At the DFT (r2SCAN) level, Ge (Fd-3m) with Be on 3.12% of the Ge sites (1.4×10²¹ cm⁻³) (periodic array of neutral dopants, at the undoped r2SCAN lattice, no spin-orbit coupling, conduction band edge taken at L) (remark: the same calculation in HSE06 missed its lab check) shows a rise of the absorption edge of 1.367 eV, an optical effective mass of the holes of 0.361 m_e and a unscreened plasma energy of 3.23 eV.
According to LAK on r2SCAN geometries, wurtzite CdSe (P63mc) with Ga on 6.25% of the Cd sites (1.1×10²¹ cm⁻³) (periodic array of neutral dopants, at the undoped r2SCAN+rVV10 lattice, no spin-orbit coupling) (remark: the same calculation in HSE06 missed its lab check) has a rise of the absorption edge (undoped host with as many electrons in rigid bands) of 1.501 eV, an optical effective mass (undoped host with as many electrons in rigid bands) of 0.471 m_e and a unscreened plasma energy (undoped host with as many electrons in rigid bands) of 1.79 eV.
According to LAK on r2SCAN geometries, Cl-substituted cubic ZnS (F-43m) ([Cl] = 1.6×10²¹ cm⁻³, 6.25% of S sites) (periodic neutral impurities, r2SCAN lattice of the undoped host, spin-orbit coupling neglected) (remark: the same calculation in HSE06 missed its lab check; the sampled k-points may miss some valleys) has a rise of the absorption edge (undoped host with as many electrons in jellium) of 1.224 eV, an optical effective mass (undoped host with as many electrons in jellium) of 0.520 m_e and a unscreened plasma energy (undoped host with as many electrons in jellium) of 2.06 eV.
At the DFT (r2SCAN) level, crystalline ZnSe (F-43m) containing 6.25 Cu_Zn impurities per hundred Zn sites (1.4×10²¹ cm⁻³) (periodic neutral impurities, r2SCAN lattice of the undoped host, spin-orbit coupling neglected) (remark: the same calculation in HSE06 missed its lab check; the band is ill-defined at some k-points) shows a rise of the absorption edge of 0.138 eV.
According to LAK on r2SCAN geometries, Br-doped In₂O₃ (Ia-3, 9.5×10²⁰ cm⁻³, 2.08% of O sites substituted) (periodic neutral impurities, r2SCAN lattice of the undoped host, spin-orbit coupling neglected) (remark: the same calculation in HSE06 missed its lab check) has a rise of the absorption edge (undoped host with as many electrons in rigid bands) of 1.184 eV, an optical effective mass (undoped host with as many electrons in rigid bands) of 0.392 m_e and a unscreened plasma energy (undoped host with as many electrons in rigid bands) of 1.83 eV.
According to LAK on r2SCAN geometries, P-doped CdTe (F-43m, 9.0×10²⁰ cm⁻³, 6.25% of Te sites substituted) (neutral dopant repeated periodically, cell clamped at the dopant-free r2SCAN+rVV10 lattice, SO coupling ignored) (remark: the same calculation in HSE06 missed its lab check) has a rise of the absorption edge of 0.310 eV, an optical effective mass of the holes of 0.655 m_e and a unscreened plasma energy of 1.38 eV.
At the DFT (r2SCAN) level, Zn₂SnO₄ (P₄₁₂₂) containing 7.7×10²⁰ cm⁻³ substitutional Zr on Zn sites (3.12% site fraction) (periodically repeated neutral dopants, site with 6 O neighbors and point symmetry 2, r2SCAN lattice constants of the pristine host, no SOC) (remark: the same calculation in HSE06 missed its lab check; another form is close in energy, and other methods may prefer it) shows a rise of the absorption edge (undoped host with as many electrons in rigid bands) of 1.375 eV, an optical effective mass (undoped host with as many electrons in rigid bands) of 0.471 m_e and a unscreened plasma energy (undoped host with as many electrons in rigid bands) of 2.13 eV.
At the DFT (r2SCAN) level, wurtzite-phase CdSe (P6_3mc) with an I concentration of 4.9×10²⁰ cm⁻³ (2.78% of the Se sites) (neutral dopant repeated periodically, cell clamped at the dopant-free r2SCAN+rVV10 lattice, SO coupling ignored) (remark: the same calculation in HSE06 missed its lab check) shows a rise of the absorption edge (undoped host with as many electrons in rigid bands) of 1.240 eV, an optical effective mass (undoped host with as many electrons in rigid bands) of 0.333 m_e and a unscreened plasma energy (undoped host with as many electrons in rigid bands) of 1.42 eV.
According to DFT (r2SCAN), InN in the P63mc structure containing 8.9×10²⁰ silicon impurities per cubic centimeter on 2.78% of the indium lattice positions (periodic neutral impurities, r2SCAN lattice of the undoped host, spin-orbit coupling neglected) (remark: the same calculation in HSE06 missed its lab check) has a rise of the absorption edge (undoped host with as many electrons in rigid bands) of 1.741 eV, an optical effective mass (undoped host with as many electrons in rigid bands) of 0.426 m_e and a unscreened plasma energy (undoped host with as many electrons in rigid bands) of 1.70 eV.
According to HSE06 on r2SCAN geometries, GaAlAs₂ (P-4m2) containing 1.4×10²¹ Se atoms/cm³ in place of 6.25% of the As atoms (chemically ordered alloy, periodic neutral impurities, r2SCAN lattice of the undoped host, spin-orbit coupling neglected) (remark: this method missed its lab check; the sampled k-points may miss some valleys) has a rise of the absorption edge (undoped host with as many electrons in jellium) of 0.457 eV, an optical effective mass (undoped host with as many electrons in jellium) of 0.354 m_e and a unscreened plasma energy (undoped host with as many electrons in jellium) of 2.31 eV.
At the DFT (r2SCAN) level, As-doped ZnSe (F-43m, 6.9×10²⁰ cm⁻³, 3.12% of Se sites substituted) (periodic neutral impurities, r2SCAN lattice of the undoped host, spin-orbit coupling neglected) (remark: the same calculation in HSE06 missed its lab check) shows a rise of the absorption edge of 0.122 eV.
At the TASK on r2SCAN geometries level, crystalline GaSb (F-43m) containing 6.25 Se_Sb impurities per hundred Sb sites (1.1×10²¹ cm⁻³) (neutral dopant repeated periodically, cell clamped at the dopant-free r2SCAN+rVV10 lattice, SO coupling ignored) (remark: the same calculation in HSE06 missed its lab check; the sampled k-points may miss some valleys) shows a rise of the absorption edge (undoped host with as many electrons in jellium) of 0.744 eV, an optical effective mass (undoped host with as many electrons in jellium) of 0.202 m_e and a unscreened plasma energy (undoped host with as many electrons in jellium) of 2.74 eV.
At the HSE06 on r2SCAN geometries level, Ge (Fd-3m) with Zn on 1.56% of the Ge sites (6.8×10²⁰ cm⁻³) (periodic array of neutral dopants, at the undoped r2SCAN lattice, no spin-orbit coupling, conduction band edge taken at L) (remark: this method missed its lab check) shows a rise of the absorption edge (undoped host with as many holes in jellium) of 0.837 eV, an optical effective mass (undoped host with as many holes in jellium) of 0.315 m_e and a unscreened plasma energy (undoped host with as many holes in jellium) of 2.45 eV.
According to LAK on r2SCAN geometries, Cd-doped InSb (F-43m, 2.3×10²⁰ cm⁻³, 1.56% of In sites substituted) (neutral dopant repeated periodically, cell clamped at the dopant-free r2SCAN+rVV10 lattice, SO coupling ignored) (remark: the same calculation in HSE06 missed its lab check) has a rise of the absorption edge of 0.258 eV, an optical effective mass of the holes of 0.377 m_e and a unscreened plasma energy of 0.908 eV.
According to TASK on r2SCAN geometries, InP (F-43m) with Hg on 1.56% of the In sites (3.1×10²⁰ cm⁻³) (periodic array of neutral dopants, at the undoped r2SCAN+rVV10 lattice, no spin-orbit coupling) (remark: the same calculation in HSE06 missed its lab check) has a rise of the absorption edge of 0.134 eV, an optical effective mass of the holes of 0.524 m_e and a unscreened plasma energy of 0.898 eV.
According to DFT (r2SCAN), crystalline InGaZnO₄ (R3m) containing 4.9×10²⁰ cm⁻³ of substitutional W on 4% of the Zn positions (Ga/Zn layer-ordered crystal, charge-neutral dopants repeated periodically, cell at the pristine-host r2SCAN lattice, dopant site 3m, spin-orbit omitted) (remark: the same calculation in HSE06 missed its lab check) has a rise of the absorption edge (undoped host with as many electrons in rigid bands) of 1.141 eV, an optical effective mass (undoped host with as many electrons in rigid bands) of 0.415 m_e and a unscreened plasma energy (undoped host with as many electrons in rigid bands) of 1.81 eV.
According to LAK on r2SCAN geometries, Zn₂SnO₄ (P₄₁₂₂) containing 7.7×10²⁰ cm⁻³ substitutional Cl on O sites (1.56% site fraction) (periodic array of neutral dopants, site beside 3 Zn and 1 Sn, at the undoped r2SCAN lattice, no spin-orbit coupling) (remark: the same calculation in HSE06 missed its lab check) has a rise of the absorption edge (undoped host with as many electrons in rigid bands) of 0.942 eV, an optical effective mass (undoped host with as many electrons in rigid bands) of 0.400 m_e and a unscreened plasma energy (undoped host with as many electrons in rigid bands) of 1.63 eV.
According to HSE06 on r2SCAN geometries, Fd-3m Ge with [Cd_Ge] = 1.4×10²¹ cm⁻³ (3.12% of lattice sites) (periodic dopants in charge state q = 0, undoped lattice parameters from r2SCAN, w/o SOC, CB edge taken as E_c(L)) (remark: this method missed its lab check) has a rise of the absorption edge (undoped host with as many holes in rigid bands) of 1.288 eV, an optical effective mass (undoped host with as many holes in rigid bands) of 0.357 m_e and a unscreened plasma energy (undoped host with as many holes in rigid bands) of 3.25 eV.
According to DFT (r2SCAN), cubic ZnS (F-43m) with I on 6.25% of the S sites (1.6×10²¹ cm⁻³) (periodic array of neutral dopants, at the undoped r2SCAN lattice, no spin-orbit coupling) (remark: the same calculation in HSE06 missed its lab check; the sampled k-points may miss some valleys) has a rise of the absorption edge (undoped host with as many electrons in jellium) of 1.297 eV, an optical effective mass (undoped host with as many electrons in jellium) of 0.504 m_e and a unscreened plasma energy (undoped host with as many electrons in jellium) of 2.09 eV.
According to DFT (r2SCAN), heavily carbon-doped InN (P63mc, 6.25% of the indium replaced, 2.0×10²¹ dopant atoms/cm³) (dopants neutral and periodically arranged, cell fixed at undoped r2SCAN, Wyckoff site symmetry m, no SOC) (remark: the same calculation in HSE06 missed its lab check; the host is distorted throughout the cell) has a rise of the absorption edge (undoped host with as many electrons in rigid bands) of 2.332 eV, an optical effective mass (undoped host with as many electrons in rigid bands) of 0.576 m_e and a unscreened plasma energy (undoped host with as many electrons in rigid bands) of 2.19 eV.
At the DFT (r2SCAN) level, I-doped CdTe (F-43m, 9.0×10²⁰ cm⁻³, 6.25% of Te sites substituted) (neutral dopant repeated periodically, cell clamped at the dopant-free r2SCAN+rVV10 lattice, SO coupling ignored) (remark: the same calculation in HSE06 missed its lab check) shows a rise of the absorption edge (undoped host with as many electrons in rigid bands) of 1.275 eV, an optical effective mass (undoped host with as many electrons in rigid bands) of 0.368 m_e and a unscreened plasma energy (undoped host with as many electrons in rigid bands) of 1.84 eV.
At the LAK on r2SCAN geometries level, crystalline InGaZnO₄ (R3m) containing 7.7×10²⁰ cm⁻³ of substitutional Ta on 6.25% of the Zn positions (Ga and Zn on separate crystal planes, periodically arranged neutral dopants, cell fixed to the undoped r2SCAN one, site point group m, spin-orbit interaction omitted) (remark: the same calculation in HSE06 missed its lab check) shows a rise of the absorption edge (undoped host with as many electrons in rigid bands) of 1.711 eV, an optical effective mass (undoped host with as many electrons in rigid bands) of 0.598 m_e and a unscreened plasma energy (undoped host with as many electrons in rigid bands) of 2.30 eV.
At the HSE06 on r2SCAN geometries level, GaAlAs₂ (P-4m2) containing 1.4×10²¹ Si atoms/cm³ in place of 12.5% of the Al atoms (chemically ordered alloy, periodic neutral impurities, r2SCAN lattice of the undoped host, spin-orbit coupling neglected) (remark: this method missed its lab check) shows a rise of the absorption edge (undoped host with as many electrons in rigid bands) of 0.486 eV, an optical effective mass (undoped host with as many electrons in rigid bands) of 0.356 m_e and a unscreened plasma energy (undoped host with as many electrons in rigid bands) of 2.30 eV.
At the DFT (r2SCAN) level, GaAlAs2 (P-4m2) with Zn on 12.5% of the Al sites (1.4×10²¹ cm⁻³) (ordered alloy, periodic array of neutral dopants, at the undoped r2SCAN lattice, no spin-orbit coupling) (remark: the same calculation in HSE06 missed its lab check) shows a rise of the absorption edge of 0.266 eV, an optical effective mass of the holes of 0.506 m_e and a unscreened plasma energy of 1.93 eV.